According to r2SCAN, Y3FeAlS7 [P63] has an electron density of states mass of 7.0 m_e, an effective density of conduction states at 300 K of 4.7e+20 per cm³, a distance to the next conduction band of its spin of 0.20 eV, a hole mass of 4.2 m_e, a hole density of states mass of 4.1 m_e and an effective density of valence states at 300 K of 2.1e+20 per cm³. According to r²SCAN+U, CsMn(NO2)3 [R3] has an electron density of states mass of 21 m_e, an effective density of conduction states at 300 K of 2.4e+21 per cm³, a distance to the next conduction band of its spin of 0.01 eV, a hole mass of 7.2 m_e, a hole density of states mass of 7.8 m_e and an effective density of valence states at 300 K of 5.5e+20 per cm³. According to r2SCAN, AcHgIO6 [P312] has an electron density of states mass of 0.44 m_e, an effective density of conduction states at 300 K of 7.4e+18 per cm³, a distance to the next conduction band of 2.38 eV, a hole mass of 5.8 m_e, a hole density of states mass of 9.4 m_e and an effective density of valence states at 300 K of 7.2e+20 per cm³. According to r2SCAN, Y2Cr4Ga3N3 [C2/c] has an electron density of states mass of 1.3 m_e, an effective density of conduction states at 300 K of 3.7e+19 per cm³, a distance to the next conduction band of its spin of 0.05 eV, a hole mass of 1.7 m_e, a hole density of states mass of 3.4 m_e and an effective density of valence states at 300 K of 1.6e+20 per cm³. At the r²SCAN+rVV10 level, RbVS2 [C2/c] shows an electron density of states mass of 7.1 m_e, an effective density of conduction states at 300 K of 4.7e+20 per cm³, a distance to the next conduction band of its spin of 0.00 eV, a hole mass of 3.4 m_e, a hole density of states mass of 6.4 m_e and an effective density of valence states at 300 K of 4.1e+20 per cm³. At the r2SCAN level, AlBO3 [Pnma] shows an electron density of states mass of 1.7 m_e, an effective density of conduction states at 300 K of 5.7e+19 per cm³, a distance to the next conduction band of 0.00 eV, a hole mass of 5.8 m_e, a hole density of states mass of 11 m_e and an effective density of valence states at 300 K of 9.3e+20 per cm³. At the r²SCAN+rVV10 level, FrLiMnSe2 [I-4m2] shows an electron density of states mass of 1.1 m_e, an effective density of conduction states at 300 K of 2.7e+19 per cm³, a distance to the next conduction band of its spin of 0.06 eV, a hole mass of 1.3 m_e, a hole density of states mass of 1.2 m_e and an effective density of valence states at 300 K of 3.2e+19 per cm³. At the r²SCAN+rVV10 level, CsEuAsS3 [P21/c] shows an electron density of states mass of 2.4 m_e, an effective density of conduction states at 300 K of 9e+19 per cm³, a distance to the next conduction band of its spin of 0.00 eV, a distance to the conduction bottom of the other spin of 0.08 eV, a hole density of states mass of 23 m_e and an effective density of valence states at 300 K of 2.8e+21 per cm³. At the r²SCAN+U level, Cs3Mn2Cl2F5 [I4/mmm] shows an electron density of states mass of 0.47 m_e, an effective density of conduction states at 300 K of 8.2e+18 per cm³, a distance to the next conduction band of its spin of 0.50 eV, a hole mass of 27 m_e, a hole density of states mass of 18 m_e and an effective density of valence states at 300 K of 1.9e+21 per cm³. According to r²SCAN+rVV10, HgBeTe2 [Cm] has an electron density of states mass of 0.29 m_e, an effective density of conduction states at 300 K of 3.8e+18 per cm³, a distance to the next conduction band of 0.08 eV, a hole mass of 0.32 m_e, a hole density of states mass of 0.60 m_e and an effective density of valence states at 300 K of 1.2e+19 per cm³. At the r²SCAN+rVV10 level, C12H18N4O6U [P-1] shows an electron density of states mass of 34 m_e, an effective density of conduction states at 300 K of 4.9e+21 per cm³, a distance to the next conduction band of 0.04 eV, a hole mass of 14 m_e, a hole density of states mass of 12 m_e and an effective density of valence states at 300 K of 1e+21 per cm³. According to r²SCAN+rVV10, C16H15N3O6 [P1] has an electron density of states mass of 9.6 m_e, an effective density of conduction states at 300 K of 7.5e+20 per cm³, a distance to the next conduction band of 0.31 eV, a hole mass of 17 m_e, a hole density of states mass of 9.9 m_e and an effective density of valence states at 300 K of 7.8e+20 per cm³.